Calculated properties

PBEsol+D3(BJ) gives an ultrathin sheet of BiSbTe3 (biaxial in-plane strain ε = +1%) an IP of 5.06 eV. DFT-LDA predicts that an ultrathin sheet of TaS2 (remark: without LO-TO splitting) has a top zone-centre optical mode of 380 1/cm. r2SCAN meta-GGA predicts that Ba3HfTi2O9 (Pmm2) (uniaxial [010] strain of +1.6%) has an electron effective mass of 0.88 m0. rev-vdW-DF2 gives an ultrathin sheet of GeInSbSe4 (remark: doubtful) a conduction band minimum below the vacuum level of 5.30 eV. SevenNet-l3i5 (machine-learned potential) predicts that SiWO5 (Pmmm) (P = 8 GPa) has a cell volume per atom of 11.6 Å3/atom. DFT (PBE) predicts that Na3HfF8 (Cmcm) has a lattice parameter a of 7.518 Å, a b lattice parameter of 14.43 Å, a c-axis length of 7.109 Å, a calculated density of 3.441 g/cc, an avg. NN distance rNN of 2.082 Å and a shortest Hf–neighbor distance in the first coordination shell of 1.992 Å. SevenNet-0 (machine-learned potential) predicts that ordered GeS0.5Se0.25Te0.25 (Pmmm) (remark: without LO-TO splitting) has a top zone-centre optical mode of 180 1/cm. CHGNet 0.3.0 (machine-learned potential) gives Pb2SnO4 (P42/mbc) (+2.4% biaxial strain in the (100) plane) an E_strained − E_unstrained of 1.723 meV per atom and an average in-plane stress (tensile positive) of 0.927 GPa.